Computed values

ωB97M-V/SMD//B3LYP-D4 gives the aqueous cleavage of the Si-N bond of Si(NH2)3-NHSi(OH)3 (a cluster model of silicon nitride) by HF with H3O⁺ (3 further explicit waters, etchant at 1 mol/L, its parts already together, associative path) (remark: this method missed its lab check) a Gibbs energy of the eighth transition state relative to the separated reactants (Si-N breaks, 25 °C) of -107.2 kJ/mol and a relative free energy of the product complex (PC) at 25 °C, with the sum of the isolated reactants set to zero of -194.3 kJ mol⁻¹. HSE06 on r2SCAN+rVV10 geometries gives Mg/Hf co-doped zinc-blende GaN (25% Mg and 25% Hf, as fractions of cation sites) (zero stress, one Ga24Mg12Hf12N48 special quasirandom structure (SQS)) (remark: not checked against measurements) a relative energy (wurtzite phase = 0) of 63.1 meV per formula unit. CCSD(T)//PBE0-D3(BJ) predicts that the gas-phase reaction MoCp(allyl)(CO)2 → Mo(allyl)(CO)2 + Cp (remark: not checked against measurements; a ground state's spin is unsure) has a BDE at 298 K of 498.9 kJ mol⁻¹. r2SCAN-D4/SMD//B3LYP-D4 gives the aqueous cleavage of the Si-H bond of Si(OSiH3)3-H (a cluster model of silicon's native oxide) by water (helped by HF) (1 M etchant, 3 more waters treated explicitly, associative channel) (remark: this method missed its lab check) a Gibbs free energy of association of the separated reactants into the reactant complex at 25 °C of 31.7 kJ mol⁻¹, a Gibbs energy change at 25 °C on going from the separated reactants to transition state 1 (Si-O formation accompanied by 2 H transfers) of 86.2 kJ mol⁻¹, a Gibbs energy of the addition intermediate at 25 °C measured from the isolated reactants of 77.9 kJ mol⁻¹, a free-energy change at 25 °C on going from the separated reactants to the second transition state (in which Si–H breaks and 2 H transfers occur) of 95.0 kJ mol⁻¹ and a relative free energy of the product complex (PC) at 25 °C, with the sum of the isolated reactants set to zero of -61.5 kJ mol⁻¹.